DFT results

With hybrid DFT (HSE06), we obtain for TaLuSe₄ [P2/c] (-1% uniaxial strain along [010]) a volume of 24 Å³/atom. Calculations on InAgGeTeS₃ [P1] with PET-OMat-S (machine-learned potential) yield a bulk modulus of 28 GPa. Calculations on ordered Mg₀.₅Zn₀.₅Se [I4̄2d] with PET-OMat-S (machine-learned potential) yield an elastic constant C44 of 29.17 GPa, a Poisson's ratio (Hill average) of 0.315, a longitudinal speed of sound in a polycrystal of 4.383 km/s, a transverse speed of sound in a polycrystal of 2.280 km/s and an elastic Debye temperature of 258.8 K. Calculations on SnHfSe₄ [C2/m] with r²SCAN+D3(BJ) yield a density of 6.522 g/cm³, a mean distance to the nearest neighbour of 2.680 Å, a lattice constant a of 13.97 Å, a lattice constant b of 3.777 Å, a lattice constant c of 6.649 Å and a β of the conventional cell of 117.2 °. With PET-OMAD-S (machine-learned potential), we obtain for In3Ga3SbAs5 [Pmm2] a lowest optical phonon at the zone centre (negative if imaginary) of 40.23 cm⁻¹. Calculations on Pd₃Hf₂Mg [P4/mmm] with DFT (r2SCAN) yield a formation energy of -0.7 eV/atom. Calculations on Al₅CoLa [P4/mmm] (at 1.5 GPa) with DFT (PBEsol) yield a density of states within about 0.2 eV of the Fermi level of 0.274 states/eV per atom. With r²SCAN+D3(BJ)-ATM, we obtain for Na₃SbS₂Se₂ [Fmm2] a formation energy of -1.0 eV/atom.